Calculated properties

Compound & Symmetry & Case & measured & Theory & Remark & Maximum zone-center phonon frequency (no LO-TO splitting) [cm-1] \\
\hline
LiH₂OCl & #63 & (100) in-plane biaxial strain of +0.75% & - & PET-OMat-S (machine-learned potential) & without LO-TO splitting & 3404 \\
2H-AlP & - & +2% (0001) biaxial strain, out-of-plane dimension fixed & - & GGA-PBEsol & without LO-TO splitting & 411 \\
Cd6S5Te & P3m1 & - & - & PET-OMat-S (machine-learned potential) & without LO-TO splitting & 278 \\
MgZnO₂ & #164 & +2.4% uniaxial deformation along [112̄0] & - & GGA-PBEsol & without LO-TO splitting & 633 \\
TaNbO₄ & #65 & - & - & PET-OMat-S (machine-learned potential) & without LO-TO splitting & 666 \\
Ca3AsSb & Pm-3m & -1.2% uniaxial strain along [110] & - & GGA-PBEsol & without LO-TO splitting & 322 \\
cubic Laves phase LaNi₂ & - & (111) in-plane biaxial strain of +0.5% & - & MACE-MPA-0 (machine-learned potential) & without LO-TO splitting & 192 \\
rutile TiO2 & P42/mnm & +1.5% biaxial strain in the (100) plane & unstrained TiO2 (rutile, P42/mnm): highest zone-centre phonon = 826 cm⁻¹ (Raman-active B2g mode) & GGA-PBE & without LO-TO splitting & 758 \\